With hybrid DFT (HSE06), we obtain for an aluminum atom occupying a boron lattice site (AlB) in YRh3B2 (P6/mmm, no. 191) (sublattice concentration 1/12) (remark: doubtful: this method may have relaxed the cell to another structure than the given one) a density of states within about 0.4 eV of the Fermi level of 0.246 states/eV per atom.
Calculations on a germanium atom occupying a bismuth lattice site (GeBi) in Cs4Au2AsBi (Amm2, no. 38) (sublattice concentration 1/4) with hybrid DFT (HSE06) yield a substitution energy of 1.27 eV.
With DFT (r2SCAN), we obtain for LuTaN2O (Fmmm, no. 69) an onset of strong absorption (10 per μm) of 1.977 eV, a reflectance at 589 nm of 31.83 %, a refractive index at 589 nm of 3.477, an extinction coefficient at 589 nm of 0.598, a refractive index at 193 nm of 2.089 and an extinction coefficient at 193 nm of 1.397.
With hybrid DFT (HSE06), we obtain for the In3GaPSb3(11-20) surface (R3m, no. 160) (4.4 Å thick film) a calculated smallest direct gap of 2.031 eV.
With PBEsol+D3, we obtain for PbCdSnS3 (P3m1, no. 156) an electron effective mass of 0.25 electron masses.
Calculations on an iodine atom occupying a sulfur lattice site (I_{S}) (site 4 of 4) in V2TaMoS8 (P-6m2, no. 187) (sublattice concentration 1/24) with PBEsol+DMFT yield a largest lasting moment of a d shell in the paramagnet of 0.613 μB and a largest instantaneous moment of a d shell of 1.860 μB.
With DFT (r2SCAN), we obtain for a neutral palladium antisite on the strontium site (PdSr) in BaSrMgPd (R3m, no. 160) (supercell size: 28 atoms, reference: pure elements) a formation energy of 0.61 eV.
With HSEsol, we obtain for the Ni5Ge(110) surface (Cmme, no. 67) (6.0 Å thick film) a calculated band gap of 0.00 eV.